First-principles data

According to GGA-PBEsol, randomly placed Y atoms on Si sites in YSi (yttrium silicide) (Cmcm) (concentration 12% on the silicon sublattice, 6.2 per 100 sites overall) has an RMS atomic displacement from lattice sites of 0.22 Å and a largest eigenvalue of the strain tensor relative to the volume-matched perfect crystal, in any cell, accurate to within 2 points of 2.5 %.

According to rev-vdW-DF2, an ordered monolayer of the phosphonic acid C8H19O3P (R-PO(OH)2 → RPO3* + H2, R = octyl) on clean iridium (111) surface (grafting density 5.24 molecules/nm², 1 per simulation cell) has a number of gauche defects in the tails of 0 per cell, a ⟨N_bonds⟩ (molecule–surface) of 3 per molecule and an average length of the bonds between the molecule's oxygen and surface iridium of 2.06 Å.

At the r2SCAN meta-GGA level, Zn incorporated on the Ga sublattice neighboring Mg incorporated on the Ga sublattice (ZnGa–MgGa) in beta-Ga₂O₃ (most favourable atomic arrangement for each defect charge) (remark: not checked against measurements) shows a relaxation volume in charge state -1 with the Fermi level at the valence band maximum of 6.1 Å^3 and a ΔV_rel (q = -1, E_F = E_C) of -1.1 Å^3.

At the DD-r2SCAN + one-dimensional multiphonon theory with HSE06 coupling level, C incorporated on the O sublattice (CO) in hexagonal La₂O₃ (P-3m1) (net magnetization 1 μB (q = +1), 2 μB (q = 0), metastable geometry for q = 0) (remark: one charge is never the lowest (negative U); from an extrapolated curve; near or past the s-wave limit, so it only shows fast capture; such values missed their lab check badly, and real capture can be far faster) shows a direct non-radiative multiphonon capture cross-section for electrons at 300 K, defect initially in charge state +1 of 1e-13 cm².

At the HSE06+D3(BJ) level, a near-interfacial H_i defect in the a-Al₂O₃/single-layer MoS₂ heterostructure (0.4 Å on the monolayer MoS₂ side of interface 1, bonded to 1 oxygen at charge +1 but to 1 sulfur at charge -1) (remark: one site in one model; includes a wider rearrangement of the stack; its depth differs with its charge; this method missed its lab check) shows a Hubbard U of the defect level, U_eff, with q = 0 as the middle charge state of -2.07 eV.

According to r2SCAN+rVV10, the initially bare GaN(10-10) surface at HBr coverage of 3.0 nm⁻² (A = 0.99 nm² per surface cell) has a broken backbonds per supercell of 0.

At the PBEsol ΔSCF on r2SCAN+rVV10 geometries level, a C atom (bonded to 3 H and C) of intact adsorbed acetic acid on AlN(0001) slab with three F adatoms per four first-layer Al atoms (coverage 1.00 × 10¹⁴ cm⁻²) (remark: not checked against measurements; the slab has an unscreened polarization field; a bond of the surface opens) shows a C 1s binding energy shift relative to C bonded to 3 H and C in gas-phase AcOH of 0.49 eV.

At the RPBE//rev-vdW-DF2 level, the reaction Ru(dmpd)2* → Ru(CH3C(CH2)CHC(CH2)CH2)(dmpd)* + H* on Ru(10-15) precovered with 1.2 dmpd per nm² (1.69 nm² cell, dmpd: 2,4-dimethylpentadienyl) (remark: it binds differently on the clean surface) shows a transition-state destabilisation relative to the clean surface, both energies referenced to the gas (positive = less stable) of 2.08 eV.